Computed values

crystal; symmetry; case; theory; remark; result
GaInO4Zn; P2/m, monoclinic; N_O–V_In, Ga and Zn ordered in rows, charge +1, spin 1/2, on the In site with 6 O at a mean 2.19 Å and the O site with 1 Ga and 3 In at a mean 2.15 Å, about C1 symmetry, nucleus: In with 6 O at 2.08 to 2.44 Å, 3.32 Å from the atom with the most spin; PBEsol on HSE06 geometries; the isotropic part lacks core polarization; "isotropic part of the ¹¹⁵In hyperfine interaction 184 MHz; ¹¹⁵In anisotropic HF coupling A_aniso (A∥ = A_iso + 2A_aniso) 7.85 MHz"
wurtzite AlN; P63mc; Ge on Al's site next to S on N's site, charge -2; r2SCAN; such values missed their lab check; "initial-state N 1s BE shift vs. pristine bulk (one atom, 5.0 Å from defect center) -1.20 eV; initial-state N 1s BE shift vs. pristine bulk (one atom, 5.2 Å from defect center) -1.20 eV"
OZn; -; point defect As_O, N↑ − N↓ equivalent to 2 μB at q = +1 and 1 μB at q = 0; DD-r2SCAN; -; "offset ΔQ of the potential energy curve minima for charge states +1 and 0 2.79 amu^½ Å; largest atom displacement on changing charge state, +1/0 0.22 Å"
N5Ta4; I4/m, tetragonal; point defect Rh_i; RPBE on r2SCAN geometries; not checked against measurements; Rh defect formation energy (reference: elemental bulk Rh) 3.11 eV
non-crystalline Ga-Zn oxide of metal composition Ga:Zn = 1:5; -; "Zn atom (bonded to 5 O; 3.42 Å from the defect) at interstitial H (charge +1; as a hydroxyl; nearest metals Zn at 2.5 Å, Zn at 2.5 Å, Zn at 2.6 Å, Zn at 2.8 Å and Zn at 2.9 Å)"; HSE06 on r2SCAN geometries; "such values missed their lab check; a learned potential made the glass; includes a lasting rearrangement of the glass; the sign means little, as η is near 1"; zinc-67 quadrupolar coupling C_Q -24.9 MHz
aqueous conversion of [Au(SO4)(OH)(H2O)2] (square planar, singlet, ligand bound by 1 sulfuryl O) to [Au(HSO4)(OH)2(H2O)] (square planar, singlet, ligand bound by 1 sulfuryl O, protonated at sulfuryl O); -; "balanced by liquid water; ligand, in any protonation state: sulfate"; LC-ωPBE-D3(BJ)/SMD//B3LYP-D4 with no outer waters; not checked against measurements; standard free energy change ΔG° at 25 °C -3.7 kJ/mol
CoSi; P213, cubic; site-exchange disorder, LRO parameter S = 0.90 (S = 1 ordered, S = 0 random), ferromagnetic starting moments, static lattice, direction-averaged; r2SCAN + Kubo-Greenwood on PBEsol geometries; "not checked against measurements; unreliable and perhaps mostly an artifact, as the method gives even the perfect crystal a sizable resistivity; the host has few or slow carriers, so it may be off severalfold; this functional tends to overestimate metals' moments"; "spin-resolved residual resistivity for spin aligned with the starting magnetization 700 micro-ohm cm; spin-resolved residual resistivity for spin opposite to the starting magnetization 800 micro-ohm cm"
one-monolayer-thick NbOI2 nanosheet adopting the NbOI2 structure type; -; at +2% strain along the halogen-bridged axis with the other axis held, uniform polarization reversal at fixed lattice; r2SCAN; not checked against measurements; barrier to ferroelectric switching 22.84 meV per 8-atom cell
InP; -; point defect Pt_i, electrically neutral; r2SCAN; -; "interatomic separation r(Pt-P) for the 2 P atoms closest to Pt 2.38 Å; d(Pt–In) to the closest In atom 2.57 Å; d(Pt–P) for the 3rd nearest P atom 2.71 Å; platinum–indium separation for the 2nd to 3rd closest neighbouring indium atoms 2.76 Å"
4H-CSi; -; point defect Ag_Si, 4H polytype, charge +1, spin 1, on the hexagonal site of Si, about C1 symmetry, nucleus: C with 4 Si at 1.87 to 1.89 Å, 2.9 Å from the atom with the most spin; r2SCAN on HSE06 geometries; in a test radical the isotropic part was over 25% off the all-electron value; "¹³C Fermi contact term a 8.82 MHz; dipolar ¹³C hyperfine coupling constant T (A∥ = a_iso + 2T) 2.54 MHz"
AsGa; -; N_As–V_As, charge +1, C1 symmetry, local vibrational mode: the 2nd highest of 3; r2SCAN; the cell may be too small; "wave number within the harmonic approximation 435 cm⁻¹; harmonic mode frequency ω (64-site supercell, Brillouin zone sampled at one point) 436 cm⁻¹; harmonic frequency ω with nitrogen-15 substituted for the defect's nitrogen-14 atom 421 cm⁻¹"
β-Si3N4(0001) with NH2 at 6.0 × 10¹⁴ cm⁻² and NH at 6.0 × 10¹⁴ cm⁻²; -; "reaction N-H* + [Cu(iPr-amd)]2 → N-Cu2(iPr-amd)* + HiPr-amd (first ligand exchange; iPr-amd = N,N'-diisopropylacetamidinato), calculated in a cell of 1.50 square nanometers"; transition-state theory on r2SCAN+rVV10; "this method missed its lab check on barriers; crowded by its periodic images; the products lie above the transition state"; "base-10 log of the elementary-step rate constant, in s⁻¹, from the adsorbed initial state at 100 °C 2.4; base-10 log of the elementary-step rate constant, in s⁻¹, from the adsorbed initial state at 200 °C 4.6; base-10 log of the elementary-step rate constant, in s⁻¹, from the adsorbed initial state at 300 °C 6.0; base-10 log of the elementary-step rate constant, in s⁻¹, from the adsorbed initial state at 400 °C 7.0"
GaAlAs2:Si (P-4m2, [Si] = 3.4×10²⁰ cm⁻³, 3.12% of Ga sites); -; chemically ordered alloy, periodic neutral impurities, r2SCAN lattice of the undoped host, spin-orbit coupling neglected; LAK on r2SCAN geometries; not checked against measurements; number of conduction electrons per impurity atom 1
adsorbate-free Al(111); -; O atom (bonded to H and C, and to Al of the surface) of intact adsorbed iPrOH, coverage 0.91 × 10¹⁴ cm⁻²; r2SCAN on r2SCAN+rVV10 geometries; -; "ground-state partial charge on O from Bader analysis -1.34 e; Bader charge of O with the core hole (hole charge included) -0.99 e; extra electrons in the adsorbate's Bader volumes with the core hole relative to the ground state (overestimate of charge transfer) 0.49"
gaseous H3PO4; -; name: phosphoric acid; G0W0@ωB97X-D3(BJ)//ωB97X-D3(BJ); -; binding energy of occupied level 7 counted down from the HOMO, degenerate levels counted once 19.3 eV
reaction TiF4(g) + 3/2 Si2H6(g) → TiSi2(s) + SiF4(g) + 9/2 H2(g); -; -; rev-vdW-DF2; this method missed its lab check, putting depositions too far uphill; "electronic energy of reaction -1.70 eV; reaction free energy at 200 °C with each gas at 1 bar -3.03 eV; reaction free energy at 300 °C with each gas at 1 bar -3.28 eV; reaction free energy at 400 °C with each gas at 1 bar -3.53 eV"
MoSi2(112) surface reaction MoO2* → MoO* + O* (tetragonal structure, Si-terminated slab, 16.9 at./nm² of preadsorbed Si); -; 1.24 nm² of surface per periodic cell; harmonic transition-state theory on optB88-vdW//rev-vdW-DF2; "the same calculation in rev-vdW-DF2 missed its lab check on clean surfaces' barriers; the surface itself rearranges; the layer rearranges into a lower form than its reference; the layer has a lower arrangement that the search missed; the barrier may be far too high, as the path may not begin at the reactant's lowest pose; the saddle has no imaginary mode on a rigid slab; counts from the reactant's rearranged layer"; "log10(k_f/s⁻¹) at 200 °C 9.1; log10(k_f/s⁻¹) at 300 °C 9.8; log10(k_f/s⁻¹) at 400 °C 10.2; log10 of the reverse rate coefficient in s⁻¹ per surface site at 300 °C, for unit coverages of the reacting species 9.8"
amorphous In-Ga-Zn oxide (In:Ga:Zn = 1:4:1); -; "O atom (bonded to 3 Ga; 2.90 Å from the defect) at interstitial H (charge -1; as a hydroxyl; nearest metals Ga at 2.5 Å, Zn at 2.5 Å, Ga at 2.5 Å, Ga at 2.5 Å and Ga at 2.7 Å)"; LAK on r2SCAN geometries; "such values missed their lab check; a learned potential made the glass; metals trap two of the electrons, and in HSE06 such forms are almost never as stable as charge +1; includes a lasting rearrangement of the glass"; ¹⁷O quadrupole coupling constant (C_Q) -3.49 MHz
hydroxylated anatase TiO2(001) with 4.7 terminal OH/nm²; -; reaction O-H* + SiH2Cl2 → O-SiH2Cl* + HCl (first ligand exchange), cell cross-section 1.28 nm² parallel to the surface; r2SCAN+rVV10; "other bonds change too; the saddle covers only part of the step"; ZPE correction to the apparent activation barrier, measured from the separated reactants 0.03 eV
amorphous multicomponent oxide with In, Ga and Zn cations in a mole ratio of 1:2:1; -; "O atom (bonded to 2 Ga and 1 Zn; 2.67 Å from the defect) at an O vacancy (charge +2; the missing O was bonded to 2 Ga and 1 Zn; nearest metals Ga at 2.5 Å, Zn at 2.7 Å, Ga at 2.7 Å, Ga at 2.9 Å and Ga at 3.1 Å)"; LAK on r2SCAN geometries; "such values missed their lab check; a learned potential made the glass"; ¹⁷O quadrupole coupling constant (C_Q) 5.43 MHz
coherent Ir(111)/Ru(0001) interface doped with Al; -; Γ = 1/0.77 atoms/nm², 1:1 interface supercell, twisted by 0°, Ru lattice strained 0.5% and 0.5%; RPBE; "the same calculation in r2SCAN missed its lab check; an idealized interface, with no sites tried inside the Ru; the conductor would break within itself first"; Rice-Wang change in work of separation per solute atom, solute on the Ir fracture surface (negative if embrittling) -0.34 eV
GaN; -; B_Ga–Mn_Ga, charge +2, spin 1, about Cs symmetry, nucleus: Ga with 4 N at 1.93 to 2.03 Å, 3.19 Å from the atom with the most spin, mean of 2 alike; HSE06; the isotropic part lacks core polarization; "smallest-magnitude principal value of the ⁶⁹Ga hyperfine tensor 25.7 MHz; ⁶⁹Ga A-tensor eigenvalue of intermediate magnitude 26.0 MHz; ⁶⁹Ga A-tensor eigenvalue of largest magnitude 31.6 MHz"
Si2Ta; P6222, hexagonal; C at a vacancy trap on the Ta sublattice; RPBE on rescaled r2SCAN geometries; not checked against measurements; "log10 of the vacancy-to-host-atom ratio at which half of the carbon is trapped at 100 °C -13.7; log10 of the vacancy-to-host-atom ratio at which half of the carbon is trapped at 400 °C -8.0; log10 of the vacancy-to-host-atom ratio at which half of the carbon is trapped at 800 °C -5.4"
amorphous In-Ga-Zn oxide (In:Ga:Zn = 3:2:1); -; "O atom (neighbours Ga at 1.86 Å (which has 4 O), Ga at 1.98 Å (5 O), In at 2.18 Å (6 O), In at 2.26 Å (5 O); 3.97 Å from the defect) at an O vacancy (charge 0; the missing O was bonded to 2 In and 1 Ga; nearest metals In at 1.7 Å, In at 1.9 Å, Ga at 2.6 Å, Ga at 3.1 Å and Ga at 3.4 Å)"; r2SCAN with half a core hole; "such values missed their lab check; a learned potential made the glass"; "E_onset(with defect) − E_onset(without defect) for the same atom's O K-edge absorption -0.29 eV; shift in the center of gravity of the O K-edge absorption relative to the same atom without the defect -0.07 eV"